DFT results

Crystal; Symmetry; Theory; Result
MgPt2Zn2; P4/mbm; r²SCAN; "number of 5d electrons per platinum atom in filled states 9.4; DOS-weighted average of E − EF over occupied Pt 5d states -3.44 eV; number of 3d electrons per zinc atom in filled states 10; DOS-weighted average of E − EF over occupied Zn 3d states -7.48 eV"
tetragonal HfFr4Se4; I-42m, tetragonal; r2SCAN+rVV10; "number of 5d electrons per hafnium atom in filled states 2.8; number of 4p electrons per selenium atom in filled states 5.0; band center ε_4p − E_VBM of occupied Se states -0.96 eV"
orthorhombic Cu5Pd; Amm2, orthorhombic; r²SCAN; "number of 4d electrons per palladium atom in filled states 9.5; DOS-weighted average of E − EF over occupied Pd 4d states -3.10 eV; number of 3d electrons per copper atom in filled states 9.8; DOS-weighted average of E − EF over occupied Cu 3d states -2.79 eV"
tetragonal Ga2AuIrBa; P4/mmm, tetragonal; r²SCAN; "number of 4s electrons per gallium atom in filled states 1.4; DOS-weighted average of E − EF over occupied Ga 4s states -6.59 eV; number of 4p electrons per gallium atom in filled states 2.2; DOS-weighted average of E − EF over occupied Ga 4p states -3.14 eV"
rhombohedral Al3Au6La2; R-3c, rhombohedral; r²SCAN; "number of 5d electrons per lanthanum atom in filled states 2.2; DOS-weighted average of E − EF over occupied La 5d states -2.76 eV; number of 4f electrons per lanthanum atom in filled states 0.2; DOS-weighted average of E − EF over occupied La 4f states -2.43 eV; number of 5d electrons per gold atom in filled states 9.6; DOS-weighted average of E − EF over occupied Au 5d states -5.12 eV"
Hf2NbMn; P4/mmm; r²SCAN; "number of 5d electrons per hafnium atom in filled states 3.1; DOS-weighted average of E − EF over occupied Hf 5d states -1.67 eV; number of 4d electrons per niobium atom in filled states 4.5; DOS-weighted average of E − EF over occupied Nb 4d states -1.35 eV; number of 3d electrons per manganese atom in filled states 5.5; DOS-weighted average of E − EF over occupied Mn 3d states -2.92 eV"
triclinic C5H11CuN3O3; P-1, triclinic; r2SCAN+rVV10; "number of 3d electrons per copper atom in filled states 9.3; band center ε_3d − E_VBM of occupied Cu states -2.05 eV; number of 2p electrons per carbon atom in filled states 2.4; band center ε_2p − E_VBM of occupied C states -6.46 eV; number of 2p electrons per oxygen atom in filled states 4.4; band center ε_2p − E_VBM of occupied O states -4.77 eV"
orthorhombic Sn2Pd8Sc; Immm, orthorhombic; r²SCAN; "number of 3d electrons per scandium atom in filled states 1.6; DOS-weighted average of E − EF over occupied Sc 3d states -2.72 eV; number of 4d electrons per palladium atom in filled states 9.4; DOS-weighted average of E − EF over occupied Pd 4d states -2.91 eV; number of 5s electrons per tin atom in filled states 1.4; DOS-weighted average of E − EF over occupied Sn 5s states -8.05 eV"
tetragonal ZrCrF6; I4/mmm, tetragonal; r2SCAN+U; "number of 3d electrons per chromium atom in filled states 4.2; band center ε_3d − E_VBM of occupied Cr states -1.72 eV; number of 4d electrons per zirconium atom in filled states 1.5; band center ε_4d − E_VBM of occupied Zr states -7.33 eV; number of 2p electrons per fluorine atom in filled states 5.6; band center ε_2p − E_VBM of occupied F states -6.38 eV"
trigonal CrLiNaCl6; P312, trigonal; r2SCAN+U; "number of 3d electrons per chromium atom in filled states 4.4; DOS-weighted average of E − EF over occupied Cr 3d states -2.36 eV; number of 3p electrons per chlorine atom in filled states 5.5; DOS-weighted average of E − EF over occupied Cl 3p states -1.70 eV"
La8CuAl2; C2/m; r²SCAN; "number of 5d electrons per lanthanum atom in filled states 2.3; DOS-weighted average of E − EF over occupied La 5d states -1.27 eV; number of 4f electrons per lanthanum atom in filled states 0.1; DOS-weighted average of E − EF over occupied La 4f states -0.88 eV; number of 3d electrons per copper atom in filled states 9.6; DOS-weighted average of E − EF over occupied Cu 3d states -3.27 eV"
monoclinic CaN2; C2/c, monoclinic; r²SCAN; "number of 2p electrons per nitrogen atom in filled states 3.8; DOS-weighted average of E − EF over occupied N 2p states -5.95 eV"
Rh3InAl2; P4/mmm; r²SCAN; "number of 3p electrons per aluminum atom in filled states 2.0; DOS-weighted average of E − EF over occupied Al 3p states -4.42 eV"
K4Sn3Se8; Ccce; r2SCAN+rVV10; "number of 3p electrons per potassium atom in filled states 6.0; band center ε_3p − E_VBM of occupied K states -13.07 eV; number of 5s electrons per tin atom in filled states 1.3; band center ε_5s − E_VBM of occupied Sn states -7.45 eV; number of 5p electrons per tin atom in filled states 2.0; number of 4p electrons per selenium atom in filled states 4.7"
monoclinic Pd3CoTe8; C2/m, monoclinic; r2SCAN+rVV10; "number of 3d electrons per cobalt atom in filled states 8.0; DOS-weighted average of E − EF over occupied Co 3d states -1.81 eV; number of 4d electrons per palladium atom in filled states 9.1; DOS-weighted average of E − EF over occupied Pd 4d states -3.85 eV; number of 5s electrons per tellurium atom in filled states 1.9; DOS-weighted average of E − EF over occupied Te 5s states -11.68 eV"
monoclinic Sr2K2TeO6; C2/m, monoclinic; r²SCAN; "number of 3p electrons per potassium atom in filled states 6.0; band center ε_3p − E_VBM of occupied K states -12.48 eV; number of 5s electrons per tellurium atom in filled states 0.7; band center ε_5s − E_VBM of occupied Te states -8.48 eV; number of 5p electrons per tellurium atom in filled states 1.3; band center ε_5p − E_VBM of occupied Te states -4.43 eV"
cubic HgEr; Pm-3m, cubic; r²SCAN; "number of 5d electrons per erbium atom in filled states 2.4; DOS-weighted average of E − EF over occupied Er 5d states -2.32 eV; number of 5d electrons per mercury atom in filled states 9.8; DOS-weighted average of E − EF over occupied Hg 5d states -7.90 eV"
cubic Al4YCa; F-43m, cubic; r²SCAN; "number of 4d electrons per yttrium atom in filled states 2.2; DOS-weighted average of E − EF over occupied Y 4d states -1.87 eV; number of 3p electrons per aluminum atom in filled states 2.4; DOS-weighted average of E − EF over occupied Al 3p states -3.00 eV"
GeSeBr; C2/m; r2SCAN+rVV10; "number of 4s electrons per germanium atom in filled states 1.3; band center ε_4s − E_VBM of occupied Ge states -9.43 eV; number of 4p electrons per germanium atom in filled states 2.3; number of 4p electrons per selenium atom in filled states 4.3; band center ε_4p − E_VBM of occupied Se states -2.39 eV; number of 4p electrons per bromine atom in filled states 5.2"
SrAgZn3; Cmcm; r²SCAN; "number of 4d electrons per silver atom in filled states 9.9; DOS-weighted average of E − EF over occupied Ag 4d states -5.07 eV; number of 3d electrons per zinc atom in filled states 10; DOS-weighted average of E − EF over occupied Zn 3d states -7.43 eV"
triclinic C28H30MnN4O8; P-1, triclinic; r2SCAN+rVV10; "number of 2p electrons per carbon atom in filled states 2.6; band center ε_2p − E_VBM of occupied C states -6.37 eV; number of 2p electrons per oxygen atom in filled states 4.8; band center ε_2p − E_VBM of occupied O states -5.04 eV"
trigonal MgSr2H6; P-3m1, trigonal; r²SCAN; "number of 1s electrons per hydrogen atom in filled states 1.7; band center ε_1s − E_VBM of occupied H states -2.20 eV"
RbReO2F4; P-421m; r2SCAN+rVV10; "number of 2p electrons per fluorine atom in filled states 5.6; band center ε_2p − E_VBM of occupied F states -2.33 eV"
V3Fe2Al2; R-3m; r²SCAN; "number of 3d electrons per vanadium atom in filled states 4.0; DOS-weighted average of E − EF over occupied V 3d states -2.01 eV; number of 3d electrons per iron atom in filled states 6.9; DOS-weighted average of E − EF over occupied Fe 3d states -2.45 eV; number of 3p electrons per aluminum atom in filled states 2.6; DOS-weighted average of E − EF over occupied Al 3p states -3.54 eV"
tetragonal PtCs2Br2F4; I4/mmm, tetragonal; r2SCAN+rVV10; "number of 5p electrons per cesium atom in filled states 6.0; band center ε_5p − E_VBM of occupied Cs states -6.34 eV; number of 5d electrons per platinum atom in filled states 7.7; band center ε_5d − E_VBM of occupied Pt states -3.28 eV; number of 4p electrons per bromine atom in filled states 5.4; band center ε_4p − E_VBM of occupied Br states -1.40 eV"
Cu2PdAl; F-43m; r²SCAN; "number of 3d electrons per copper atom in filled states 9.8; DOS-weighted average of E − EF over occupied Cu 3d states -3.14 eV; number of 4d electrons per palladium atom in filled states 9.4; DOS-weighted average of E − EF over occupied Pd 4d states -3.82 eV; number of 3p electrons per aluminum atom in filled states 2.6; DOS-weighted average of E − EF over occupied Al 3p states -3.84 eV"
tetragonal RhCoYGe2; I-4m2, tetragonal; r²SCAN; "number of 4d electrons per yttrium atom in filled states 2.0; DOS-weighted average of E − EF over occupied Y 4d states -2.70 eV; number of 3d electrons per cobalt atom in filled states 7.9; DOS-weighted average of E − EF over occupied Co 3d states -1.89 eV; number of 4d electrons per rhodium atom in filled states 8.4; DOS-weighted average of E − EF over occupied Rh 4d states -3.03 eV"
orthorhombic TiMnNa2F8; Cmmm, orthorhombic; r2SCAN+U; "number of 3d electrons per manganese atom in filled states 5.1; band center ε_3d − E_VBM of occupied Mn states -2.44 eV; number of 3d electrons per titanium atom in filled states 1.7; band center ε_3d − E_VBM of occupied Ti states -6.18 eV; number of 2p electrons per fluorine atom in filled states 5.6; band center ε_2p − E_VBM of occupied F states -4.66 eV"
orthorhombic La3PS2; Immm, orthorhombic; r2SCAN+rVV10; "number of 5d electrons per lanthanum atom in filled states 2.0; number of 4f electrons per lanthanum atom in filled states 0.2; DOS-weighted average of E − EF over occupied La 4f states -2.50 eV; number of 3p electrons per phosphorus atom in filled states 3.7; DOS-weighted average of E − EF over occupied P 3p states -2.73 eV; number of 3p electrons per sulfur atom in filled states 4.5"
monoclinic GaAuBr5; C2/c, monoclinic; r2SCAN+rVV10; "number of 5d electrons per gold atom in filled states 9.4; DOS-weighted average of E − EF over occupied Au 5d states -3.77 eV; number of 4s electrons per gallium atom in filled states 1.0; DOS-weighted average of E − EF over occupied Ga 4s states -8.26 eV; number of 4p electrons per gallium atom in filled states 1.6; number of 4p electrons per bromine atom in filled states 5.3"
La2GeO2S3; Pnma; r²SCAN; "number of 5d electrons per lanthanum atom in filled states 1.3; band center ε_5d − E_VBM of occupied La states -2.31 eV; number of 4f electrons per lanthanum atom in filled states 0.2; band center ε_4f − E_VBM of occupied La states -1.44 eV; number of 4s electrons per germanium atom in filled states 1.2; band center ε_4s − E_VBM of occupied Ge states -9.78 eV"
Ca3Ag8Al; R3m; r²SCAN; "number of 4d electrons per silver atom in filled states 9.9; DOS-weighted average of E − EF over occupied Ag 4d states -5.03 eV; number of 3p electrons per aluminum atom in filled states 2.9; DOS-weighted average of E − EF over occupied Al 3p states -2.04 eV"